Computed values

orthorhombic LaCrB4 (Cmmm, orthorhombic); DFT (r2SCAN); enthalpy of formation: -0.45 eV/atom
monoclinic Ba2Li2HfS5 (C2/m, monoclinic); hybrid DFT (HSE06); enthalpy of formation: -1.93 eV/atom
triclinic C15H10Te2 (P-1, triclinic); rVV10; enthalpy of formation: 0.06 eV/atom
FeCo4Sn (C2/m); DFT (r2SCAN) (remark: doubtful: it includes the strain energy of another functional's geometry); enthalpy of formation: 0.13 eV/atom
rhombohedral MnFeCo4Ga2 (R3m, rhombohedral), R3m-ordered, unlike-pair fraction 75%; r2SCAN+rVV10 (remark: doubtful: it includes the strain energy of another functional's geometry); enthalpy of formation: -0.26 eV/atom
tetragonal MgGeO3 (P4mm, tetragonal); SevenNet-l3i5+D3(BJ) (machine-learned potential); enthalpy of formation: -1.95 eV/atom; vs expt.: MgGeO3 (phase not stated): formation enthalpy = -1208.3 kJ/mol (298 K)
monoclinic Cs3Au2I (C2/m, monoclinic), C2/m-ordered; PET-MAD-S 1.6 (machine-learned potential); enthalpy of formation: -0.82 eV/atom
CdZn2HgSe3Te (Cm), Cm order with 50% unlike pairs; hybrid DFT (HSE06); enthalpy of formation: -0.62 eV/atom
triclinic Cs2Cu2ZrTe4 (P1, triclinic); SG4 (remark: doubtful: it includes the strain energy of another functional's geometry); enthalpy of formation: -0.58 eV/atom
B8AsP3Sb4 (C2); SOGGA11 (remark: doubtful: it includes the strain energy of another functional's geometry); enthalpy of formation: 0.05 eV/atom
tetragonal Sr4Ga2C (I4_1/amd, tetragonal); SevenNet-l3i5 (machine-learned potential); enthalpy of formation: 0.01 eV/atom
rhombohedral In4Al3P6Sb (R3m, rhombohedral); DFT (r2SCAN); enthalpy of formation: -0.44 eV/atom